Simulation summary

Formula; Symmetry; Functional; Sulfur 3p occupation number per atom; VBM-referenced center of mass of the occupied S 3p partial DOS [eV]
C12H14N2S6; No. 2; r2SCAN+rVV10; 4.0; -2.56